Computed values

| Crystal | Symmetry | System | Theory | Remark | Result |
|---|---|---|---|---|---|
| Ti4GaSn | P-6m2 | (11-20) surface, 4.6 Å film | PBEsol | - | DOS within ~0.2 eV of E_F 1.550 states/eV per atom |
| AuSn5P4 | I4/mmm | (100) surface, 7.8 Å film | r2SCAN+SOC | - | DOS within ~0.2 eV of E_F 0.354 states/eV per atom |
| HfZrRuCo | F-43m | (110) surface, 6.7 Å film | EV93 | - | DOS within ~0.2 eV of E_F 0.780 states/eV per atom; spin polarization near E_F -7.86 %; max. atomic spin moment m_s 0.940 μB |
| HfCrS2Te2 | P2/m | nanosheet, 2 layers | PBEsol | - | DOS within ~0.2 eV of E_F 0.382 states/eV per atom; spin polarization near E_F 54.99 %; max. atomic spin moment m_s 2.973 μB |
| Ag-Zn-Ga compound Ag2Zn8Ga | C2/m | (001) facet, 6.3 Å film | HSE06 | doubtful | DOS within ~0.2 eV of E_F 0.208 states/eV per atom |
| PdZn5 | Amm2 | (110) surface, 5.8 Å film | PBEsol | doubtful | DOS within ~0.2 eV of E_F 0.431 states/eV per atom |
| ordered Sr2.5Ca0.5Zn2 | P4/mmm | - | MS-PBEl | - | DOS within ~0.2 eV of E_F 0.817 states/eV per atom |
| LaNiAl4Ge2 (lanthanum nickel aluminum germanide) | R-3m | - | MS0 | - | DOS within ~0.2 eV of E_F 0.207 states/eV per atom |
| Sc2CrC2 (scandium chromium carbide) | C2/m | (001) facet, 16.5 Å film | PBEsol | - | DOS within ~0.2 eV of E_F 0.622 states/eV per atom |
| Sr3PdP4 (strontium palladium phosphide) | Immm | (010) facet, 13.6 Å film | r2SCAN | - | DOS within ~0.2 eV of E_F 0.361 states/eV per atom |
| LaPdSi (lanthanum palladium silicide) | I41md | (100) facet, 8.5 Å film | PBEsol | - | DOS within ~0.2 eV of E_F 0.646 states/eV per atom |
| V2MoGe6 (vanadium molybdenum germanide) | C222 | (001) facet, 13.2 Å film | PBEsol | - | DOS within ~0.2 eV of E_F 0.698 states/eV per atom; spin polarization near E_F -0.19 %; max. atomic spin moment m_s 1.240 μB |
| Co2PtPd | P4/mmm | (110) surface, 5.6 Å film | HSE06 | doubtful: the cells may be in different spin or electronic states, so their differences needn't come from the stated change | DOS within ~0.2 eV of E_F 0.365 states/eV per atom; spin polarization near E_F -37.01 %; max. atomic spin moment m_s 2.599 μB |
| V-Pd-Cu compound VPd2Cu | P4/mmm | (110) facet, 9.6 Å film | vdW-DF3-opt1 | - | DOS within ~0.2 eV of E_F 0.848 states/eV per atom |
| Ca2Pd2Bi | P4/mbm | (100) surface, 3.9 Å film | rev-vdW-DF2 | - | DOS within ~0.2 eV of E_F 0.526 states/eV per atom |
| Ta-W-Mo compound TaW3Mo4 | Immm | - | r2SCAN+SOC | - | DOS within ~0.2 eV of E_F 0.444 states/eV per atom |
| SrMnSi (strontium manganese silicide) | - | slab model of the (100) surface, about 10 Å thick (on the ordered crystal's own axes), with Ba for the outermost Sr | HSE12 | - | DOS within ~0.2 eV of E_F 0.251 states/eV per atom; spin polarization near E_F 23.70 %; max. atomic spin moment m_s 3.615 μB |
| AuAsTe | C2/m | (100) facet, 17.7 Å film | r2SCAN+rVV10 | doubtful | DOS within ~0.2 eV of E_F 0.327 states/eV per atom |
| LaScRhSi2 (lanthanum scandium rhodium silicide) | I-4m2 | (100) facet, 4.2 Å film | LDA | doubtful | DOS within ~0.2 eV of E_F 0.769 states/eV per atom |
| NaCl-type InAs | - | (110) facet, 8.0 Å film | r2SCAN+SOC | - | DOS within ~0.2 eV of E_F 0.341 states/eV per atom |
| Co-Zn compound Co3Zn | R-3m | (11-20) facet, 3.8 Å film | HSE06 | - | DOS within ~0.2 eV of E_F 0.161 states/eV per atom; spin polarization near E_F 15.89 %; max. atomic spin moment m_s 2.141 μB |
| Ti-Ta-Zn compound Ti2Ta2Zn | Fmmm | (010) facet, 6.5 Å film | HSE06 | - | DOS within ~0.2 eV of E_F 0.893 states/eV per atom |
| AgAuS2 (silver gold sulfide) | C2/m | (010) facet, 7.2 Å film | r2SCAN+SOC | - | DOS within ~0.2 eV of E_F 0.465 states/eV per atom |
| MnRh5Cu2 | I4/mmm | (100) surface, 5.6 Å film | r2SCAN | - | DOS within ~0.2 eV of E_F 1.252 states/eV per atom; spin polarization near E_F 25.84 %; max. atomic spin moment m_s 4.152 μB |
| Mo-Fe-Pt compound MoFe2Pt3 | P4/mmm | (110) facet, 7.6 Å film | PBEsol | - | DOS within ~0.2 eV of E_F 1.010 states/eV per atom; spin polarization near E_F -24.71 %; max. atomic spin moment m_s 3.095 μB |
| Y3IrAg2 | P-3m1 | (10-10) surface, 12.8 Å film | vdW-DF-C09 | - | DOS within ~0.2 eV of E_F 0.734 states/eV per atom |
| Y-Ag-Cu compound YAgCu | I4mm | - | PBEsol | - | DOS within ~0.2 eV of E_F 0.425 states/eV per atom; Fermi-surface average of v_F 5.647 10⁵ m/s; Hill shear modulus 31.49 GPa; Young's modulus E in the Hill approximation 84.60 GPa; elastic constant C11 108.8 GPa; elastic constant C12 73.61 GPa |
| Mg2La2Sb2N | I4/mmm | - | PBEsol | - | DOS within ~0.2 eV of E_F 0.355 states/eV per atom; Hill shear modulus 39.64 GPa; Young's modulus E in the Hill approximation 98.95 GPa; elastic constant C11 113.7 GPa; elastic constant C12 60.20 GPa; elastic constant C13 24.70 GPa |
| CaCo4As2 (calcium cobalt arsenide) | - | slab model of the (100) surface, about 14 Å thick (on the ordered crystal's own axes), with Bi for the outermost As | vdW-DF-cx | - | DOS within ~0.2 eV of E_F 1.176 states/eV per atom; spin polarization near E_F -17.32 %; max. atomic spin moment m_s 0.984 μB |
| MgY3N (magnesium yttrium nitride) | - | slab model of the (10-10) surface, about 8 Å thick ({211} on the underlying cubic axes) | vdW-DF-cx | - | DOS within ~0.2 eV of E_F 0.944 states/eV per atom |
| Zr-Cu-Ga compound ZrCuGa | P-6m2 | (11-20) facet, 4.1 Å film | r2SCAN | - | DOS within ~0.2 eV of E_F 1.152 states/eV per atom |
| FePtCu2 | P4mm | (110) surface, 9.5 Å film | v2-sregTM | - | DOS within ~0.2 eV of E_F 0.627 states/eV per atom; spin polarization near E_F -36.72 %; max. atomic spin moment m_s 3.051 μB |